Formula & Space group & System & Method & Result \\
\hline
h-BN & P63/mmc, hexagonal & pair made of C on the B site and the B vacancy (C_B–V_B), at the measured lattice, charge -1, Cs symmetry & RPBE & defect bond length d_C-N (shortest) 1.279 angstrom \\
hydroxylated α-Al2O3(0001) surface with 15.3 bridging OH groups per nm² & - & C atom (in a molecule with no bond to the surface; bonded to N and 3 C; one of 2 alike) of intact adsorbed W(NtBu)2(NMe2)2, coverage 0.73 per nm² & r2SCAN+rVV10 & d(C–N) 1.44 angstrom; minimum bond distance r_min(C–C) 1.53 angstrom; longest C–C bond 1.54 angstrom; perpendicular height above the outermost heavy atom of the adsorbate-free substrate 3.9 angstrom \\